DFT results

When an ordered monolayer of the aminosilane C15H36N2Si (O-H* + R-SiMe2(NMe2) → O-SiMe2R* + HNMe2, R = 11-aminoundecyl) on hexagonal 4H-SiC(0001) with one OH per top-layer Si is calculated with BEEF-vdW on rev-vdW-DF2 geometries (remark: not checked against measurements; on the hexagonally stacked one of this polytype's two terraces; a small difference, which magnifies errors), the ΔE per added molecule (2.04 → 2.44 molecules/nm², ΔE < 0 favorable) is 1.6 eV and the ΔE per added molecule (2.44 → 3.05 molecules/nm², ΔE < 0 favorable) is -1.2 eV.
When an ordered monolayer of C6H6O (R-OH → RO* + ½ H2, R = phenyl) on bare Ni(111) is calculated with optB88-vdW on rev-vdW-DF2 geometries (remark: not checked against measurements; a small difference, which magnifies errors; at one density or more, a ring has leant over, and binds through its carbons), the ΔE per added molecule (3.21 → 3.85 molecules/nm², ΔE < 0 favorable) is -3.0 eV and the ΔE per added molecule (3.85 → 4.81 molecules/nm², ΔE < 0 favorable) is -0.2 eV.
When an ordered monolayer of the phosphonic acid C11H25O4P (R-PO(OH)2 → RPO3H* + ½ H2, R = 11-hydroxyundecyl) on bare Rh(111) substrate is calculated with optB88-vdW on rev-vdW-DF2 geometries (remark: not checked against measurements; a small difference, which magnifies errors), the ΔE per added molecule (3.22 → 4.02 molecules/nm², ΔE < 0 favorable) is -3.2 eV and the ΔE per added molecule (4.02 → 4.60 molecules/nm², ΔE < 0 favorable) is -2.9 eV.
When an ordered monolayer of the carboxylic acid C7HF5O2 (R-COOH → RCOO* + ½ H2, R = pentafluorophenyl) on bare Ir(111) substrate is calculated with rev-vdW-DF2 (remark: not checked against measurements; a thicker slab probably binds a little more strongly; a small difference, which magnifies errors), the ΔE per added molecule (2.62 → 3.14 molecules/nm², ΔE < 0 favorable) is -1.8 eV and the ΔE per added molecule (3.14 → 3.93 molecules/nm², ΔE < 0 favorable) is -1.7 eV.
When an ordered monolayer of the amine C10H6F17N (R-NH2 → RNH2*, R = 1H,1H,2H,2H-perfluorodecyl) on bare (110) surface of RuAl is calculated with rev-vdW-DF2 (remark: not checked against measurements; r2SCAN+rVV10's magnetism here may be an artefact; a small difference, which magnifies errors), the ΔE per added molecule (2.28 → 2.66 molecules/nm², ΔE < 0 favorable) is -1.2 eV and the ΔE per added molecule (2.66 → 3.19 molecules/nm², ΔE < 0 favorable) is -1.9 eV.
We ran BEEF-vdW on rev-vdW-DF2 geometries on an ordered monolayer of the thiol C11H24OS (R-SH → RS* + ½ H2, R = 11-hydroxyundecyl) on bare Al(111) substrate (remark: not checked against measurements; a thicker slab binds a little more weakly; a small difference, which magnifies errors) and found that its ΔE per added molecule (3.63 → 4.15 molecules/nm², ΔE < 0 favorable) is -1.4 eV and its ΔE per added molecule (4.15 → 4.84 molecules/nm², ΔE < 0 favorable) is -0.3 eV.
When an ordered monolayer of the alcohol C12H26O (R-OH → RO* + ½ H2, R = dodecyl) on bare Ag(111) substrate is calculated with rev-vdW-DF2 (remark: not checked against measurements; a small difference, which magnifies errors), the ΔE per added molecule (3.97 → 4.63 molecules/nm², ΔE < 0 favorable) is -0.7 eV and the ΔE per added molecule (4.63 → 5.56 molecules/nm², ΔE < 0 favorable) is -0.4 eV.
We ran BEEF-vdW on rev-vdW-DF2 geometries on an ordered monolayer of the thiol C11H24S (R-SH → RS* + H*, R = undecyl, H* on a surface anion) on bare rutile TiO2(110) (remark: not checked against measurements; sensitive to the slab's thickness; a small difference, which magnifies errors; at one density or more, not every molecule is bonded to the surface; at one density or more, protons moved, so the layer isn't quite the equation's product) and found that its ΔE per added molecule (3.49 → 5.23 molecules/nm², ΔE < 0 favorable) is -1.2 eV.
When an ordered monolayer of the phosphonic acid C6H6F9O3P (R-PO(OH)2 → RPO3H* + ½ H2, R = 1H,1H,2H,2H-perfluorohexyl) on bare Ta(110) substrate is calculated with BEEF-vdW on rev-vdW-DF2 geometries (remark: not checked against measurements; a small difference, which magnifies errors), the ΔE per added molecule (2.61 → 3.26 molecules/nm², ΔE < 0 favorable) is -3.0 eV and the ΔE per added molecule (3.26 → 3.72 molecules/nm², ΔE < 0 favorable) is -3.6 eV.